Computed values

Formula & Case & Theory & Remark & ΔΔE_ads vs. clean surface (positive = weaker binding) [eV] \\
\hline
Ti(N(CH3)2)2Cl2 adsorbed on Al-terminated γ-TiAl(110) precovered with 5.8 C2H5 per nm² & 1.37 nm² cell & rev-vdW-DF2 & this method missed its lab check on clean surfaces; the surface itself rearranges; may include a further rebuilding of the surface; it binds differently on the clean surface & 1.75 \\
BH$_{3}$ on Ir(111) with 1.9 hfac nm⁻² preadsorbed & 1.61 nm² cell, hfac: hexafluoroacetylacetonate & r2SCAN+rVV10//rev-vdW-DF2 & the same calculation in rev-vdW-DF2 missed its lab check on clean surfaces; the clean surface's cell may differ in width & 0.08 \\